PBEsol predicts that the (010) face of orthorhombic Cd3Hg2S5 (Imm2) (10.3 Å film) has a CBM depth below vacuum of 4.7 eV.